Computed values

| compound | symmetry | theory | mean electron effective mass [electron masses] |
|---|---|---|---|
| Pb2AgCuS2F2 | P-4m2, tetragonal | DFT-r2SCAN | 0.77 |